First-principles data

Q: What does MS0 give for Pd3 Se2 (#146)?
A: The average DOS within approximately ±0.4 eV of the Fermi level is 0.369 states/eV per atom.

Q: What does r2SCAN give for As on the In site in B1 InN (site fraction 1/16)?
A: The computed gap between the highest occupied and lowest unoccupied levels is 0.000 eV.